Simulation summary

| Compound | Space group | System | Functional | Result |
|---|---|---|---|---|
| In2SSe2 | C2/m | sheet, 2 layers | HSE06+D3(BJ) | calculated lowest direct band-gap energy E_dir 2.243 eV; mh* (harmonic average over directions) 0.323 mₑ |
| Pd3Ni3Ge2Si | P-62m | (10-10) surface, 21.5 Å film | DFT-r2SCAN | mean NN distance 2.369 Å; film thickness measured between the outermost atomic centers 19.97 Å; minimum interatomic distance 2.284 Å |